oxygen vacancy in TiN(001)/m-HfO₂(010)/TiN(001) stack with 7.5 extra O atoms per nm², 9.2 Å from the electrode's outer plane at interface 2, in the monoclinic HfO2, at a site bonded to 3 Hf, 9.4×10¹³ per cm²; LAK (remark: one site in one model; not checked against measurements); formation energy with EF at the electrode Fermi level, relative to O₂ molecules: 6.22 eV; ΔE_scav for this O taking an inner N site of the electrode, with the N displaced towards or into the interface, negative if favorable: 5.65 eV; scavenging energy for moving this site's O into an existing N vacancy in the electrode (negative = favourable): 1.04 eV; energy to move O from this site to the nearer interface (negative if favorable): 3.97 eV